First-principles data

At the PBEsol level, AgAlSe2O8 [C2/m, #12] (remark: doubtful) shows an orientationally averaged effective hole mass (harmonic average) of 4.668 m0.